Simulation summary

Compound  Symmetry  System  Theory  Remark  Result
aqueous-phase scission of the scandium–nitrogen bond in Sc(OH)2(H2O)-NHSc(OH)2(H2O) (a molecular model for ScN) by the F⁻ ion  -  extra explicit waters: 3, etchant: 1 M, path: new group binds to the metal first  LC-ωPBE-D3(BJ)/SMD//B3LYP-D4  this method missed its lab check; includes the metal's uptake of water; the metal may hold too few waters; forms with a further bridge, which can be much lower, were left out  Gibbs energy of the reactant complex relative to the separated reactants (25 °C) -20.3 kJ/mol; Gibbs energy of the first transition state relative to the separated reactants (Sc-F forms, 25 °C) 1.3 kJ/mol; Gibbs energy of the intermediate relative to the separated reactants (with the bond whole and a new group other than water on the metal, 25 °C) -62.5 kJ/mol; Gibbs energy of the second transition state relative to the separated reactants (Sc-N breaks and H transfer, 25 °C) -16.8 kJ/mol; Gibbs energy of the product complex relative to the separated reactants (25 °C) -99.8 kJ/mol
amorphous indium gallium zinc oxide with an atomic ratio of In:Ga:Zn = 1:3:6  -  Zn atom (bonded to 4 O; 3.47 Å from the defect) at an O vacancy holding one H (charge +1; as H on metal; the missing O was bonded to 1 Ga and 3 Zn; nearest metals Zn at 1.8 Å, Zn at 1.9 Å, Zn at 2.3 Å, Ga at 2.8 Å and Zn at 3.3 Å)  LAK on r2SCAN geometries  such values missed their lab check; a learned potential made the glass  quadrupole coupling C_Q of ⁶⁷Zn 19.8 MHz
amorphous indium gallium zinc oxide with an atomic ratio of In:Ga:Zn = 3:2:1  -  In atom (neighbours O at 2.07, 2.09, 2.12 and 2.40 Å; nearest metal Ga at 2.92 Å; 2.31 Å from the defect) with the most spin in its sphere at an O vacancy holding one H (charge 0; as H on metal; the missing O was bonded to 3 In; nearest metals In at 2.0 Å, In at 2.3 Å, In at 2.5 Å, In at 3.0 Å and In at 3.5 Å)  HSE06 on r2SCAN geometries  not checked against measurements; a learned potential made the glass; it may ionize in a larger cell; this method's Ga and In couplings were 30 to 70% too small in two measured radicals; the isotropic part lacks core polarization; this form is never the stable one in HSE06  isotropic ¹¹⁵In hyperfine coupling 2631 MHz; principal ¹¹⁵In hyperfine value (smallest in size) 2567 MHz; principal ¹¹⁵In hyperfine value (middle in size) 2570 MHz; principal ¹¹⁵In hyperfine value (largest in size) 2756 MHz
reaction Rh(CH2CHCH2)3(g) + 21/2 H2(g) → Rh(s) + 9 CH4(g)  -  -  ωB97M-V with measured sublimation enthalpies  this method missed its lab check  reaction enthalpy at 298 K -10.42 eV
neutral Ba atom interacting with a neutral Hg atom in vacuum  -  vs. E_cm, classical scattering on the repulsive part of V(r), lowest state found  scalar-relativistic MP2  not checked against measurements  momentum-transfer cross section (at 100 eV) 6.10 Å²; momentum-transfer cross section (at 300 eV) 3.99 Å²
Cl/Si(001)-(2×1) with ε∥ = −3.0%  -  reaction GeH4(g) + Cl* → H* + GeH3Cl(g) (exchange with a surface group; the two bonds swap partners) at a surface Si atom, slab model with a 2.22 nm² lateral cell  ωB97M-V//r2SCAN+rVV10 with a CCSD(T) cluster correction  not checked against measurements; includes a rearrangement after desorption  overall barrier (largest rise from any state to a later one, desorption included) 1.92 eV
copper dialuminide  I4/mcm  freestanding [001]-oriented nanowire, 0.65 nm in diameter,, 11 atoms per unit cell, composition Al7Cu4, T = 300 K, transport along the wire axis  PBEsol on rescaled r2SCAN geometries  not checked against measurements; partly reconstructed from the ideal cut  ballistic conductance (Fermi level shifted by -0.2 eV) 2.96 G₀; ballistic conductance (Fermi level shifted by -0.1 eV) 2.99 G₀; ballistic conductance (Fermi level shifted by +0.1 eV) 2.31 G₀; ballistic conductance (Fermi level shifted by +0.2 eV) 0.448 G₀
quartz-type germanium oxide  -  complex formed by F incorporated on the O sublattice and H in an interstitial position (F_O–H_i), lowest formation energy configuration for each q  r2SCAN  the pair may not be bound; not checked against measurements  relaxation volume (charge +2, Fermi level at the valence band top) -3.5 Å³; relaxation volume (charge +2, Fermi level at the conduction band bottom) 9.8 Å³; slope of the formation energy with tensile biaxial strain in the (001) plane (charge +2, Fermi level at the valence band top) 37 meV/%; slope of the formation energy with tensile strain under uniaxial stress along [100] (charge +2, Fermi level at the valence band top, minimum over orientations) -19 meV/%; slope of the formation energy with tensile strain under uniaxial stress along [100] (charge +2, Fermi level at the valence band top, maximum over orientations) 39 meV/%
amorphous SiBCN network in which 8% of the atoms are hydrogen (simulation cell Si28B24N54C8H10)  -  reaction B-N + H2 → B-H + H-N of one molecule with one B-N bond, at one 1.4 Å bond picked as typical, with the attacked B bonded to 2 N and 1 C, and the leaving N to 1 H, 1 B and 1 Si at angles of 120° and 123° to the bond  r2SCAN+rVV10  this method missed its lab check on reaction energies; the glass is a bond-switching model; this glass's gap and easiest reactions may be those of defects; the attacked bond doesn't fully break  free energy of reaction (each gas at 1 bar, 25 °C) 1.24 eV; free energy of reaction (each gas at 1 bar, 400 °C) 1.74 eV; free energy of reaction (each gas at 1 bar, 900 °C) 2.43 eV
interstitial O in amorphous InGaZnO4 of low density (4.75 g/cm³)  -  at a site where it rests at charge 0 as a peroxide ion, with O bonded to Zn at 1.96 Å, Ga at 2.13 Å, and O bonded to Zn at 2.02 Å, In at 2.16 Å, Fermi level at the conduction band minimum, against ½O2  HISS  a learned potential made the glass; not checked against measurements, and a related check on crystals missed; a single hole may be bound too weakly; one site in one model  formation energy (charge -1) -0.43 eV
bare C54-TiSi2(001)  -  reaction [C4H9S]* + MoCl5 → Cl* + [C4H9S]MoCl4 at a full inhibitor layer of butanethiol (bound by BuSH → C4H9S* + H*; 5.1 per nm²), 1.57 nm² cell, gas at 10 Pa  transition-state theory on r2SCAN+rVV10  not checked against measurements; each molecule is taken to wait as the bound ion; from a constrained structure, not a true saddle; other bonds change too; the adsorbed precursor is ionized, so this holds only at about one per cell; the slab has a lower form; with estimated vibrations  log10 of the net rate per site in s⁻¹, ignoring competing reactions (250 °C) -1.3; log10 of the net rate per site in s⁻¹, ignoring competing reactions (400 °C) -0.3; log10 of the net rate per site in s⁻¹, ignoring competing reactions (550 °C) -0.7
gas-phase reaction Ru(C2H5)Cp(CO)2 + Si(NH2)4 → Ru(NHSi(NH2)3)Cp(CO)2 + C2H6  -  second reactant: a molecular model of an amino group; surface modeled: silicon nitride  ωB97X-D3(BJ)  -  Ru-C distance (reacting bond in the first reactant) 2.13 Å; Ru-C Mayer bond order (reacting bond in the first reactant) 0.91; Hirshfeld charge on the Ru in the first reactant 0.33 e; H-N distance (reacting bond in the second reactant) 1.01 Å; H-N Mayer bond order (reacting bond in the second reactant) 0.95
the gas-phase addition MoO2I2 + NH3 → MoO(NH2)(OH)I2  -  -  transition-state theory with Eckart tunneling on CCSD(T)//ωB97X-D3(BJ)  not checked against measurements; may be far slower at low pressure; its basis overbinds saddles with such heavy atoms, so the barrier is probably too low  log10 of the rate constant in cm³ molecule⁻¹ s⁻¹ (100 °C, high-pressure limit) -28.3; log10 of the rate constant in cm³ molecule⁻¹ s⁻¹ (200 °C, high-pressure limit) -25.3; log10 of the rate constant in cm³ molecule⁻¹ s⁻¹ (300 °C, high-pressure limit) -23.2; log10 of the rate constant in cm³ molecule⁻¹ s⁻¹ (400 °C, high-pressure limit) -21.7
gas-phase reaction Si(iPr)F3 → SiF3 + iPr  -  -  PBE0-D3(BJ)  -  bond dissociation enthalpy at 298 K 373.3 kJ/mol; reaction entropy at 298 K and 1 bar 190 J/(mol K)
reaction Ir(MeCp)(chd)* + O* → Ir(cyclo[CH2CHCHCHCHCH])(MeCp)* + OH* on Ir(111) precovered with 7.4 O per nm²  -  1.61 nm² cell, chd: 1,3-cyclohexadiene  r2SCAN+rVV10//rev-vdW-DF2  the same calculation in rev-vdW-DF2 missed its lab check on clean surfaces' barriers; an adsorbed state may be short-lived; the barrier may be too high, as the path starts above the reactants' lowest state  activation barrier from the separately adsorbed reactants 1.15 eV
H loss from cyclo[CH2CH2CH2CH2CH2CH2]* to the surface, giving cyclo[CH2CH2CH2CH2CH2CH]* + H*, on Cu(111)  -  -  RPBE//rev-vdW-DF2  not checked against measurements  reaction energy (each species adsorbed separately) 1.33 eV
Zr adatom on Al-terminated D023 Al3Zr(112)  -  bulk-truncated surface, most stable termination  PBEsol + transition-state theory with r2SCAN vibrations  the same calculation in r2SCAN missed its lab check on pure metals' adatoms; uses lower magnetic states in which it wasn't relaxed  log10 of the defect's own diffusion coefficient in cm²/s at 300 °C (along [-110]) -9.1; log10 of the surface mass-transport diffusivity δD in cm³/s at 100 °C (along [-110], stoichiometric crystal) -45.7; log10 of the surface mass-transport diffusivity δD in cm³/s at 300 °C (along [-110], stoichiometric crystal) -33.3; log10 of the surface mass-transport diffusivity δD in cm³/s at 400 °C (along [-110], stoichiometric crystal) -29.8
clean tungsten (110) surface  -  reaction [C5H7O2]* + Mo(NMe2)4 → NMe2* + [C5H7O2]Mo(NMe2)3* (Mo(NMe2)4 = tetrakis(dimethylamido)molybdenum) at a full inhibitor layer of acetylacetone (enol) (bound by Hacac → C5H7O2* + ½ H2; 2.7 per nm²), 1.48 nm² of surface per supercell  rev-vdW-DF2//r2SCAN+rVV10  not checked against measurements; from a constrained structure, not a true saddle  transition-state energy (relative to the separated reactants) 3.82 eV; activation barrier (from the adsorbed state) 4.48 eV
aluminum nitride  P63mc  ordered alloy formed by replacing 1 out of every 8 N atoms with As, hexagonal wurtzite, P3m1-symmetric Al8N7As cell with no net charge, stretched along [0001], free of lateral and shear stress  r2SCAN  -  shortest Al-N distance (among the unstrained crystal's neighbours, at the highest stress) 1.9 Å; longest Al-N distance (among the unstrained crystal's neighbours, at the highest stress) 2.36 Å; shortest Al-As distance (among the unstrained crystal's neighbours, at the highest stress) 2.27 Å; longest Al-As distance (among the unstrained crystal's neighbours, at the highest stress) 2.40 Å
the gas-phase dissociative ionization e⁻ + CF2ICF2I → CF2ICFI + F⁺ + 2 e⁻  -  parent molecule: tetrafluoro-1,2-diiodoethane  B2GP-PLYP-D3(BJ)//ωB97X-D3(BJ)  this method's mean absolute error is over its lab check's limit  thermochemical threshold energy at 0 K 22.06 eV
amorphous In-Zn-O with In:Zn = 1:1  -  In atom (bonded to 6 O at 2.09 to 2.28 Å), no defects, quench #3  LAK on r2SCAN geometries  such values missed their lab check, which had only other elements; a learned potential made the glass; the sign means little, as η is near 1  quadrupole coupling C_Q of ¹¹⁵In -120 MHz
Ir(PF3)3/IrAl(110) with mixed Al/Ir termination  -  -  RPBE//rev-vdW-DF2  the same calculation in rev-vdW-DF2 missed its lab check  formation energy (against Ir(s), HF(g), PH3(g) and H2(g)) -4.95 eV
attack of H3PO4(aq) that breaks the Si–N bond of SiF3-N(SiH3)2 (a cluster representing silicon nitride)  -  3 extra explicit H2O, [etchant] = 1 M, associative pathway  DLPNO-CCSD(T)/CBS//B3LYP-D4 plus ωB97M-V/SMD solvation  this method missed its lab check  Gibbs energy of the product complex relative to the separated reactants (25 °C) -1.8 kJ/mol
amorphous Al2O3 with 7.2 OH/nm²  -  reaction O-H* + Mo(PhEt)2 → O-Mo(PhEt)(PhEt·H)* (Mo(PhEt)2 = bis(ethylbenzene)molybdenum), supercell area 2.22 nm², p_gas = 10 Pa  transition-state theory on optB88-vdW//r2SCAN+rVV10  r2SCAN+rVV10 missed its lab check on sticking probabilities; a lower path may exist; one patch of a glass that a learned potential made; other bonds change too; the slab has a lower form  Arrhenius activation energy of the reaction from the adsorbed state (250 °C) 1.24 eV; log10 of the rate constant of the reaction from the adsorbed state in s⁻¹ (250 °C) 0.0; log10 of the reverse rate constant in s⁻¹ (250 °C) 2.8; log10 of the forward rate per site in s⁻¹, ignoring the reverse reaction (250 °C) -2.5
interstitial H near the interface of Al2O3 on As-terminated In0.5Ga0.5As(001)  -  depth 1.2 Å in In0.5Ga0.5As from interface 2, bottom In0.5Ga0.5As(001) face (As-terminated) in contact with Al2O3, As coordination 1 at charge +1 and 1 at charge -1  HSE06  one site in one model; one charge is only metastable; this method missed its lab check  transition level above valence band of In0.5Ga0.5As (+1/0) 1.05 eV; transition level below conduction band of In0.5Ga0.5As (+1/0) -0.53 eV; transition level above valence band of amorphous Al2O3 (+1/0) 4.63 eV; transition level below conduction band of amorphous Al2O3 (+1/0) 0.81 eV
reactant-side complex (gas-phase protolysis, Al(CH3)3 + H2O2 → Al(CH3)2(OOH) + CH4)  -  multiplicity = 1  ωB97X-D3(BJ)  -  entropy at 298 K and 1 bar relative to the separated reactants -155.3 J/(mol K); total Hirshfeld charge on the first reactant's atoms -0.21 e
calcium- and silicon-codoped wurtzite AlN, with 8.33% and 8.33% of cation sites occupied, respectively  -  (0001) growth plane, 0% biaxial strain, disorder represented by a single quasi-random Al40Ca4Si4N48 supercell  PBEsol  the same calculation in r2SCAN+rVV10 missed its lab check  electromechanical coupling kt² 8.0 %
amorphous HfSiO4 with one added Ir atom  -  midgap Fermi level  HSE06 on r2SCAN geometries  not checked against measurements; a learned potential made the glass  most stable charge state 1 e
amorphous In-Zn oxide (In:Zn = 1:2)  -  O atom (bonded to 4 Zn; 3.18 Å from the defect) at an O vacancy holding two H (charge +2; as one H on metal and a hydroxyl; the missing O was bonded to 2 In and 2 Zn; nearest metals Zn at 1.9 Å, In at 2.0 Å, In at 2.3 Å, Zn at 3.0 Å and Zn at 3.5 Å)  HSE06 on r2SCAN geometries  such values missed their lab check; a learned potential made the glass; the sign means little, as η is near 1  quadrupole coupling C_Q of ¹⁷O 1.89 MHz
clean Si0.75Ge0.25(001)-2×1, strained to the lattice of Si (−1.0%)  -  reaction SiH3CH3(g) → SiH2CH3* + H* (dissociative adsorption) at the two atoms of one dimer (bare Si and bare Si), 2.36 nm² cell  transition-state theory on rev-vdW-DF2//r2SCAN+rVV10  r2SCAN+rVV10 missed its lab check on barriers; one random arrangement of the alloy  log10 of the rate of crossing the barrier in s⁻¹ (from the gas at 1 Torr, per free site, 400 °C) 2.3; log10 of the rate of crossing the barrier in s⁻¹ (from the gas at 1 Torr, per free site, 600 °C) 2.2; log10 of the rate of crossing the barrier in s⁻¹ (from the gas at 1 Torr, per free site, 800 °C) 2.3; log10 of the rate of crossing the barrier in s⁻¹ (from the gas at 1 Torr, per free site, 1000 °C) 2.3; log10 of the rate constant of crossing the barrier in s⁻¹ (from the adsorbed state, 400 °C) 9.1; log10 of the rate constant of crossing the barrier in s⁻¹ (from the adsorbed state, 600 °C) 9.9
the gas-phase dissociative ionization e⁻ + Ge(OH)(OiPr) → Ge(OH)⁺ + OiPr + 2 e⁻  -  -  CCSD(T)//ωB97X-D3(BJ)  not checked against measurements  thermochemical threshold energy at 0 K 11.04 eV
amorphous TiO2 with 4.1 OH/nm²  -  HfCl4 adsorbed on a full inhibitor layer of bis(dimethylamino)dimethylsilane (bound by SiMe2(NMe2)2 + H* → SiC4H12N* + C2H7N; 2.0 per nm²), 1.46 nm² of surface per supercell  HSE06-D3(BJ)//r2SCAN+rVV10  not checked against measurements; one patch of a glass that a learned potential made  molecular adsorption energy (negative if bound) -1.46 eV